Simulation summary

Task: estimate the PBE+D3(BJ) result for As at the Se position in 2H-WSe2 (biaxial ε∥ = +4.5% on (0001), doping level 1/16).
Answer: substitution energy 1.4 eV

Task: estimate the PBE+D3(BJ) result for Sn2Pt2SbS7 (P3m1) (well-separated dopants).
Answer: calculated gap between filled and empty levels 0.000 eV